Calculated properties

## a free-standing (111) film of 2 cation layers cut from polar orthorhombic (Pca21) HfO2, polar axis c, with 1 × (F⁻ added on the positive face and O replaced by F on the negative face) per 45 Å² cell
r²SCAN+rVV10 results
remark: not checked against measurements
spacing between cation layers 1 and 2 (counted from the polarization's positive face): 2.934 Å

## a free-standing (001) film of 6 cation layers cut from antipolar orthorhombic (Pbca) Hf0.5Zr0.5O2, indexed on a 10.0 × 5.2 × 5.1 Å cell, Hf and Zr in alternate planes, with 2 H2O taken up on each face per 53 Å² cell
r²SCAN+rVV10 results
remark: not checked against measurements
spacing between cation layers 1 and 2 (counted from the surface, mean of both faces): 2.468 Å
spacing between cation layers 2 and 3 (counted from the surface, mean of both faces): 2.529 Å
spacing between cation layers 3 and 4 (counted from the surface, mean of both faces): 2.524 Å